{"compound": "amorphous-phase InGaZnO4", "system": "O atom (neighbours Ga at 1.98 Å (which has 5 O), In at 2.08 Å (4 O), In at 2.16 Å (6 O), In at 2.32 Å (7 O); 4.0 Å from the defect) at an O vacancy (charge +2; the missing O was bonded to 1 In, 2 Ga and 1 Zn; nearest metals Ga at 2.2 Å, Ga at 2.2 Å, In at 2.3 Å, Zn at 2.7 Å and In at 3.3 Å), 1 eV broadening, energy scale calibrated to ZnO's measured peak", "method": "r2SCAN with a full core hole", "remark": "such values missed their lab check; a learned potential made the glass", "photon energy at which the O K-edge absorption cross section first reaches 0.25 Mb [eV]": 531.74, "normalized first moment of the O K-edge XAS spectrum over 528–548 eV [eV]": 538.84, "X-ray absorption peak energy Ep (O K edge, 1st of 2 peaks) [eV]": 534.2, "O K-edge XAS peak position (peak 2 of 2) [eV]": 538.8}
{"compound": "adsorbate-free W (110) facet", "system": "C atom (bonded to H and 2 C, and to 2 W of the surface; C-C 1.44 to 1.45 Å, C-surface W 2.56 to 2.57 Å) of intact adsorbed PhSH, coverage 0.88 per nm²", "method": "RPBE ΔSCF on r2SCAN+rVV10 geometries", "remark": "not checked against measurements; at best metastable, as a reacted form is lower", "core-level C 1s binding-energy shift (relative to C bonded to H and 2 C in gaseous PhSH, 1.39 and 1.39 Å from its heavy neighbours, after adding the adsorbate-free surface's work function) [eV]": -0.87}
{"compound": "gaseous RhBr4", "system": "name: rhodium tetrabromide", "method": "ωB97M-V//ωB97X-D3(BJ)", "remark": "spin-contaminated", "change in cation energy upon geometry optimization from the neutral structure [eV]": -0.41}
{"compound": "F at an interstitial site in amorphous In-Ga-Zn oxide (In:Ga:Zn = 5:1:6 at. ratio)", "system": "at a site where it rests at charge -1 as a fluoride ion, with F bonded to Zn at 1.95 Å, Zn at 2.05 Å, Zn at 2.12 Å, Fermi level at the conduction band minimum, against ½F2", "method": "r²SCAN", "remark": "a learned potential made the glass; not checked against measurements; one site in one model", "formation energy in charge state -1 [eV]": -3.27}